* Ca2Sc4Bi3O2 in I4/mmm: DFT (r2SCAN) resistivity × MFP, worst axis 516 ×10⁻¹⁶ Ω m²
* NbAu4Zn in P4/mmm: DFT (r2SCAN) compression modulus 156 GPa
* Mn3F8 in Cc: r2SCAN+U+rVV10 mh* (∥ layers) 8.7 m₀, hole DOS mass mdh 9.7 m₀, valence band effective density of states Nv at room temperature 7.5e+20 cm^-3, E(VB) − E(VB−1) in the spin channel of the valence-band maximum 0.00 eV, absolute energy difference between the majority- and minority-spin VBMs 2.50 eV
* ScPd2In7 in I4/mmm: DFT (r2SCAN) reflectivity for light of wavelength 450 nm 64 %, reflectivity for light of wavelength 550 nm 65 %, reflectivity for light of wavelength 633 nm 67 %, reflectivity for light of wavelength 650 nm 67 %
* TlEuW2O8 in C2/c: hybrid DFT (HSE06) calculated Eg (direct) 2.70 eV
* Rb2NpF8 in I4/mmm: r2SCAN+U ΔHf -3.1 eV per atom
* Ti3N2 in R-3c: DFT (r2SCAN) size of the N NMR quadrupolar coupling CQ 0.194 MHz, max. NQR freq. (N) 0.146 MHz
* Dy5Co2B6 in R-3m: DFT (r2SCAN) orbital-resolved DOS at EF for Dy 5d (eV⁻¹ per Dy atom) 0.48, orbital-resolved DOS at EF for Co 3d (eV⁻¹ per Co atom) 0.42, orbital-resolved DOS at EF for B 2p (eV⁻¹ per B atom) 0.078
* Sc3FeAu2 in P4/mmm: DFT (r2SCAN) mean net atomic charge of Sc from Bader analysis 1.54 e, mean net atomic charge of Fe from Bader analysis -1.39 e, mean net atomic charge of Au from Bader analysis -1.61 e
* Ni3Al2 in P4/mmm: DFT (r2SCAN) reflectivity for light of wavelength 450 nm 45 %, reflectivity for light of wavelength 550 nm 48 %, reflectivity for light of wavelength 633 nm 54 %, reflectivity for light of wavelength 650 nm 55 %
* BiICl4 in C2/c: r2SCAN+rVV10 ΔHf -0.8 eV per atom
* C14H24Si2 in C2/m: r2SCAN+rVV10 electron band mass 3.20 m₀
* Sr2LaIn3 in Cmmm: DFT (r2SCAN) bare intraband plasma frequency ħω_p 3.52 eV, smallest principal Drude plasma energy ħω_p 3.16 eV, energy of the lowest-lying plasmon 10.30 eV, −ε′/ε″ (633 nm) 0.43, solar absorptance of an opaque sample 38 %, luminous transmittance of a 10 nm thick film 27 %
* SrRuRhP2 in I-4m2: DFT (r2SCAN) bare intraband plasma frequency ħω_p 3.64 eV, smallest principal Drude plasma energy ħω_p 2.40 eV, energy of the lowest-lying plasmon 17.71 eV, solar absorptance of an opaque sample 55 %, luminous transmittance of a 10 nm thick film 33 %, width of the hyperbolic frequency range 0.00 eV
* YbAu in Pnma: DFT (r2SCAN) electronic DOS at the Fermi energy 0.79 per eV per atom
* C12H16Cd5Cl2N28O2 in P-1: r2SCAN+rVV10 energy above the ground-state hull 289 meV/atom, cohesive energy Ec 4.32 eV per atom, volumetric mass density 2.61 g/cm3
* SrAl2SiS6 in C2/c: r2SCAN+rVV10 valence-band hole effective mass at an angle of 6° to the reciprocal axis a* 0.70 m₀, hole effective mass along the b axis 0.93 m₀, mh* (6° from c) 4.4 m₀
* Ba2Pt3AuSb4 in P-4m2: r2SCAN+rVV10 electronic DOS at the Fermi energy 0.49 per eV per atom
* Cr2MnFeN in P4/mmm: DFT (r2SCAN) magnetization M 0.2 Bohr magnetons per atom
* NiAu3Zn in Cmcm: DFT (r2SCAN) nearest-neighbour Au–Zn distance 2.66 Å, nearest-neighbour Ni–Au distance 2.67 Å
* Mn2Pd6Au in Fmmm: DFT (r2SCAN) fractional change in magnetic moment per fractional change in volume 0.34, bulk modulus of elasticity 159 GPa
* C11H15Cl6NO3 in P21: r2SCAN+rVV10 V/N 11 Å³/atom
* Cr3Fe4 in I4/mmm: DFT (r2SCAN) electronic DOS at the Fermi energy 1.00 per eV per atom
* MgZrPd6 in P4/mmm: DFT (r2SCAN) nearest-neighbour Mg–Pd distance 2.80 Å, dNN(Pd–Pd) 2.80 Å, nearest-neighbour Zr–Pd distance 2.80 Å